1. Br₂/Mo(110), clean surface, coverage 0.89 per nm², reacted: split into 2 × Br (on Mo), 1 Br-Br bond opened: rev-vdW-DF2 shortest bond from adsorbate Br to surface Mo 2.63 angstrom